fluorinated α-phase Al<sub>2</sub>O<sub>3</sub>(1-102), 8.2 terminal and 8.2 bridging fluorine atoms per square nanometre, recoil ejection of AlF3 from the surface, collective outward surface-normal recoil of 9.952 eV on AlF<sub>3</sub> with its co-shared ligands, 3 Al-O and 4 F-Al substrate bonds, Al 1.57 Å below the highest atom, 1.22 nm² cell, 0 K, one trajectory by r2SCAN molecular dynamics (remark: may be off, as the trajectory didn't conserve energy well) => largest force drawing AlF<sub>3</sub> back toward the surface 6.26 eV/Å, distance risen by the AlF<sub>3</sub> when the restoring force peaks 0.740 Å, outgoing polar angle θ<sub>out</sub> of AlF<sub>3</sub> at the point of escape 23 °, surface-parallel component of the AlF<sub>3</sub> translational energy at escape 0.08 eV, kinetic part of the AlF<sub>3</sub> rovibrational energy at escape 1.15 eV, E<sub>kin</sub> of the slab at the instant the ejected AlF<sub>3</sub> clears the surface 1.97 eV